First-principles data

At the r2SCAN+SOC level, a neutral C interstitial in V2Pt3 (I4/mmm) (25-atom cell) shows a density of states within about 0.4 eV of the Fermi energy of 0.745 states/eV per atom.
According to BEEF-vdW, the (1 0 0) ZrTa$_2$N surface (P4/nmm, no. 129) (8.2 Å thick layer) (remark: doubtful: it includes the strain energy of another functional's geometry) has a surface energy σ of 2.60 J/m^2.
According to r2SCAN+rVV10, the (0 1 0) Pb$_5$STe$_4$ surface (C2/m, no. 12) (9.0 Å thick layer) has a surface energy σ of 0.41 J/m^2.
At the PBEsol level, Ti$_5$V$_3$Al$_2$N$_6$ (P3m1, no. 156) shows an elastic tensor component C$_{33}$ of 387.9 GPa, an elastic tensor component C$_{44}$ of 161.2 GPa and a Voigt-Reuss-Hill Poisson ratio ν$_{VRH}$ of 0.220.